Simulation summary

When FeSi-type RhSn is calculated with the RPA on formation and cohesion (on r2SCAN's orbitals) (remark: from white Sn), the E_f (RPA) is -0.56 eV per atom. When Ba3Ca2Si2N6 (C2/c) is calculated with the RPA on formation and cohesion (on r2SCAN's orbitals), the E_f (RPA) is -1.14 eV per atom and the cohesive energy in the random-phase approximation is 4.68 eV per atom.